DFT results

We ran r²SCAN+rVV10 on a surface Mo atom (bonded to 2 H and 10 Mo, and to Si of the adsorbate; 0.1 Å above the adsorbate-free surface's top heavy atom) beside reacted trisilylamine (split into H7NSi3 (on Mo) and 2 × H (on Mo)) on uncovered (110) face of molybdenum (surface concentration Γ = 0.89 nm⁻²) (remark: other products may be lower) and found that its d_min(Mo–H) is 1.89 angstrom, its maximum bond distance r_max(Mo–H) is 1.99 angstrom, its shortest Mo–Mo bond length is 2.73 angstrom, its longest Mo–Mo bond length is 3.19 angstrom and its distance from surface Mo to the bonded Si atom of the adsorbate is 2.53 angstrom.